tetragonal CuInS$_2$(110)/cubic Si(110); r2SCAN+rVV10 with HSE06 band edges; valence-band edge of CuInS$_2$ above that of Si: -0.534 eV; conduction-band edge of CuInS$_2$ above that of Si: -0.461 eV; vs observed: the interface of Si with CuInS2: valence band offset 0.08 eV (in size, core-level XPS)
Fm-3m LiCl(100) on I-42d MgGeP2(001); r2SCAN+rVV10 with HSE06 band edges; valence-band edge of LiCl above that of MgGeP$_2$: -3.48 eV; conduction-band edge of LiCl above that of MgGeP$_2$: 2.33 eV
α-CaF$_2$(110)/cubic Si(110), coincidence cell 2; r2SCAN+rVV10 with HSE06 band edges; valence-band edge of CaF$_2$ above that of Si: -6.68 eV; conduction-band edge of CaF$_2$ above that of Si: 1.70 eV; vs observed: the interface of CaF2 with Si: conduction band offset 2.8 eV (in size, (111) face, average value, photoemission)
cubic LiCl(100)/cubic PbSe(110); r2SCAN+rVV10 with HSE06 band edges; valence-band edge of LiCl above that of PbSe: -3.03 eV; conduction-band edge of LiCl above that of PbSe: 4.55 eV
tetragonal PbClF(001)/cubic SrF$_2$(111); r2SCAN+rVV10 with HSE06 band edges; valence-band edge of PbClF above that of SrF$_2$: 1.96 eV; conduction-band edge of PbClF above that of SrF$_2$: -2.82 eV
cubic Li$_2$Te(111)/hexagonal CdS(10$\bar{1}$0); r2SCAN+rVV10 with HSE06 band edges; valence-band edge of Li$_2$Te above that of CdS: 0.255 eV; conduction-band edge of Li$_2$Te above that of CdS: 0.983 eV
cubic RbF(100)/monoclinic La$_2$Si$_2$O$_7$(001); r2SCAN+rVV10 with HSE06 band edges; valence-band edge of RbF above that of La$_2$Si$_2$O$_7$: -0.724 eV; conduction-band edge of RbF above that of La$_2$Si$_2$O$_7$: 0.0696 eV
Fm-3m BaS(100) on Fm-3m SrSe(100), fit 2; r2SCAN+rVV10 with HSE06 band edges; valence-band edge of BaS above that of SrSe: -0.200 eV; conduction-band edge of BaS above that of SrSe: -0.0743 eV
cubic PbS(100)/cubic GeTe(100), coincidence cell 2; r2SCAN+rVV10 with HSE06 band edges; valence-band edge of PbS above that of GeTe: -0.653 eV; conduction-band edge of PbS above that of GeTe: -0.491 eV
cubic RbBr(100)/orthorhombic ScAlO$_3$(100); r2SCAN+rVV10 with HSE06 band edges; valence-band edge of RbBr above that of ScAlO$_3$: -0.268 eV; conduction-band edge of RbBr above that of ScAlO$_3$: -1.44 eV
cubic ZnS(110)/tetragonal Bi$_2$O$_2$Se(103); r2SCAN+rVV10 with HSE06 band edges; valence-band edge of ZnS above that of Bi$_2$O$_2$Se: -0.555 eV; conduction-band edge of ZnS above that of Bi$_2$O$_2$Se: 1.90 eV
monoclinic MgGeO$_3$(110)/B2 TlCl(110); r2SCAN+rVV10 with HSE06 band edges; valence-band edge of MgGeO$_3$ above that of TlCl: -1.54 eV; conduction-band edge of MgGeO$_3$ above that of TlCl: 0.776 eV
orthorhombic ZnSiN$_2$(010)/orthorhombic AlGaN$_2$(100) [wurtzite (11-20)], coincidence cell 3; r2SCAN+rVV10 with HSE06 band edges; valence-band edge of ZnSiN$_2$ above that of AlGaN$_2$: 0.0354 eV; conduction-band edge of ZnSiN$_2$ above that of AlGaN$_2$: 0.526 eV
cubic SrCl$_2$(111)/cubic PbS(100), coincidence cell 2; r2SCAN+rVV10 with HSE06 band edges; valence-band edge of SrCl$_2$ above that of PbS: -3.62 eV; conduction-band edge of SrCl$_2$ above that of PbS: 2.59 eV
cubic ZnS(100)/SiO$_2$(100) (I$\bar{4}$2d), coincidence cell 3; r2SCAN+rVV10 with HSE06 band edges; valence-band edge of ZnS above that of SiO$_2$: 2.42 eV; conduction-band edge of ZnS above that of SiO$_2$: -2.00 eV; vs observed: the interface of SiO2 with ZnS: valence band offset 2.8 eV (ZnS's edge is the higher, (111) face)
cubic BaSe(100)/cubic ScNiSb(110); r2SCAN+rVV10 with HSE06 band edges; valence-band edge of BaSe above that of ScNiSb: -2.54 eV; conduction-band edge of BaSe above that of ScNiSb: -0.235 eV
cubic BaTe(100)/hexagonal CdS(11$\bar{2}$0); r2SCAN+rVV10 with HSE06 band edges; valence-band edge of BaTe above that of CdS: 0.403 eV; conduction-band edge of BaTe above that of CdS: 0.256 eV
cubic CdSe(111)A/rhombohedral RbHoSe$_2$(0001), coincidence cell 2; r2SCAN+rVV10 with HSE06 band edges (remark: 4f levels left out); valence-band edge of CdSe above that of RbHoSe$_2$: -0.550 eV; conduction-band edge of CdSe above that of RbHoSe$_2$: -1.72 eV
C2/m ZnV2O6(001) on R-3c Al2O3(01-12); r2SCAN+rVV10 with HSE06 band edges; valence-band edge of ZnV$_2$O$_6$ above that of Al$_2$O$_3$: -0.194 eV; conduction-band edge of ZnV$_2$O$_6$ above that of Al$_2$O$_3$: -4.81 eV
P63/mmc WSe2(0001) on F-43m BeS(111)B; r2SCAN+rVV10 with HSE06 band edges; valence-band edge of WSe$_2$ above that of BeS: 0.654 eV; conduction-band edge of WSe$_2$ above that of BeS: -2.01 eV
cubic SrF$_2$(111)/monoclinic Bi$_2$Se$_3$O$_{10}$(100); r2SCAN+rVV10 with HSE06 band edges; valence-band edge of SrF$_2$ above that of Bi$_2$Se$_3$O$_{10}$: -1.14 eV; conduction-band edge of SrF$_2$ above that of Bi$_2$Se$_3$O$_{10}$: 3.24 eV
Fm-3m LiBr(100) on I-4 Cu2ZnSnS4(001), fit 2; r2SCAN+rVV10 with HSE06 band edges; valence-band edge of LiBr above that of Cu$_2$ZnSnS$_4$: -2.39 eV; conduction-band edge of LiBr above that of Cu$_2$ZnSnS$_4$: 2.41 eV
cubic CoAl$_2$O$_4$(110)/cubic AlP(110); r2SCAN+rVV10 with HSE06 band edges; valence-band edge of CoAl$_2$O$_4$ above that of AlP: -1.41 eV; conduction-band edge of CoAl$_2$O$_4$ above that of AlP: 1.41 eV
SiO$_2$(100) (I$\bar{4}$2d)/pyrochlore Gd$_2$Ti$_2$O$_7$(110); r2SCAN+rVV10 with HSE06 band edges (remark: 4f levels left out); valence-band edge of SiO$_2$ above that of Gd$_2$Ti$_2$O$_7$: -2.89 eV; conduction-band edge of SiO$_2$ above that of Gd$_2$Ti$_2$O$_7$: 0.445 eV